HISS run on O vacancy in the near-interface region of amorphous HfO2 on a single WSe2 layer, 4.2 Å from interface 2 in a-HfO2, coordinated by 3 Hf (remark: one site in one model; one charge is only metastable; a nearby site is lower; a lower state of another sort isn't counted; not converged with the cell's size; a lower structure may be missing; the same calculation in HSE06 missed its lab check) finished: transition level above valence band of monolayer WSe2 (+2/0) = 1.86 eV